Computed values

HSE06 predicts that rhombohedral Al₃GaIn₃As₇ (R3m, #160) has a ΔE_f of -0.5 eV per atom. GGA-PBEsol gives tetragonal Ir₂Ru₄Sc₃Hf₃ (P4/mmm, #123) a ΔE_f of -0.8 eV per atom. SevenNet-l3i5 (machine-learned potential) predicts that Cd2ZnS3 (I4/mmm) has a ΔE_f of -0.5 eV per atom. r²SCAN gives orthorhombic IrBa (Cmcm, #63) (remark: doubtful) a ΔE_f of -0.3 eV per atom. optB86b-vdW gives tetragonal Cd₃Fe₄Ge (P4/mmm, #123) (remark: doubtful: it includes the strain energy of another functional's geometry) a ΔE_f of 0.3 eV per atom. MS0 gives hexagonal AuAgNa₂Te₂ (P-6m2, #187) a ΔE_f of -0.6 eV per atom. WC predicts that tetragonal Mo₂WSiN₂ (P4mm, #99) (remark: doubtful: it includes the strain energy of another functional's geometry) has a ΔE_f of -0.2 eV per atom. LAK predicts that monoclinic Al₄SiO₈ (C2/m, #12) (remark: doubtful: it includes the strain energy of another functional's geometry) has a ΔE_f of -3.2 eV per atom. HSE06 gives trigonal In₄B₂P₅Sb (P3m1, #156) (remark: doubtful: it includes the strain energy of another functional's geometry) a ΔE_f of 0.1 eV per atom. HSE06 predicts that rhombohedral Sn₂Ru₃Nb₂ (R3m, #160) has a ΔE_f of -0.5 eV per atom. HSE06 gives tetragonal Rb₂CsPO₄ (I-42m, #121) a ΔE_f of -2.2 eV per atom. rev-vdW-DF2 gives tetragonal Zn₂Ir₂VTiMg₂ (P-4m2, #115) a ΔE_f of -0.4 eV per atom.